Calculated properties

At the DFT (r2SCAN) level, Hg2LiKF8 [P-1] shows a Hg–F nearest-neighbor distance of 2.05 angstrom, a Li–F nearest-neighbor distance of 2.10 angstrom and a K–F nearest-neighbor distance of 2.54 angstrom.
At the DFT (r2SCAN) level, MoIrZn [P4mm] shows an Ir–Zn nearest-neighbor distance of 2.65 angstrom, a shortest Zn–Zn bond length of 2.65 angstrom and a Mo–Ir nearest-neighbor distance of 2.67 angstrom.
According to DFT (r2SCAN), Pd4Mg2La3 [C2/m] has a Mg–Pd nearest-neighbor distance of 2.68 angstrom and a La–Pd nearest-neighbor distance of 2.99 angstrom.
According to DFT (r2SCAN), Pd4Ag3SrO12 [Im-3] has an Ag–O nearest-neighbor distance of 2.04 angstrom, a Pd–O nearest-neighbor distance of 2.04 angstrom and a Sr–O nearest-neighbor distance of 2.70 angstrom.
At the r²SCAN+rVV10 level, BeK2GeSe4 [I-4] shows a Be–Se nearest-neighbor distance of 2.25 angstrom, a Ge–Se nearest-neighbor distance of 2.38 angstrom and a K–Se nearest-neighbor distance of 3.20 angstrom.
At the DFT (r2SCAN) level, Al5Rh2Y [Immm] shows a Rh–Al nearest-neighbor distance of 2.39 angstrom and an Y–Rh nearest-neighbor distance of 3.17 angstrom.
According to r²SCAN+rVV10, C24H34O2S2 [P-1] has a C–H nearest-neighbor distance of 1.08 angstrom, a C–O nearest-neighbor distance of 1.23 angstrom, a shortest C–C bond length of 1.38 angstrom and a C–S nearest-neighbor distance of 1.72 angstrom.
At the DFT (r2SCAN) level, Cr4CuAgSe8 [F-43m] shows a Cu–Se nearest-neighbor distance of 2.41 angstrom, a Cr–Se nearest-neighbor distance of 2.51 angstrom and an Ag–Se nearest-neighbor distance of 2.52 angstrom.
At the DFT (r2SCAN) level, colusite Cu13Ge3WS16 shows a Cu–S nearest-neighbor distance of 2.25 angstrom, a Ge–S nearest-neighbor distance of 2.25 angstrom and a W–S nearest-neighbor distance of 2.26 angstrom.
At the DFT (r2SCAN) level, Ni2UBaAs2 [P-3m1] shows a Ni–As nearest-neighbor distance of 2.40 angstrom, a U–Ni nearest-neighbor distance of 2.87 angstrom and a Ba–As nearest-neighbor distance of 3.34 angstrom.
At the DFT (r2SCAN) level, Ga2Ag7Ba2 [C2/m] shows an Ag–Ga nearest-neighbor distance of 2.57 angstrom and a Ba–Ag nearest-neighbor distance of 3.51 angstrom.
At the DFT (r2SCAN) level, V3Zn3N [Fd-3m] shows a V–N nearest-neighbor distance of 2.03 angstrom and a shortest Zn–Zn bond length of 2.39 angstrom.